## alpha-Al2O3 [R-3c], V_Al, charge -3, atom: Al with 6 O at 1.85 to 1.97 Å, 2.4 Å from the defect
r2SCAN meta-GGA results
ground-state Bader charge of Al: 2.51 e
Bader charge difference Δq of Al (defective minus pristine crystal): 0.00 e

## bare AlN(10-10), surface Al atom (bonded to 3 N, and to F of the adsorbate; 0.2 Å above the adsorbate-free surface's top heavy atom) beside reacted NF3 (split into N (on N) and 3 × F (on Al)), coverage 1.08 per nm²
r2SCAN on r2SCAN+rVV10 geometries results
remark: other products may be lower
Bader charge on Al in the ground state: 2.43 e
Bader charge of Al with the core hole (hole charge included): 2.78 e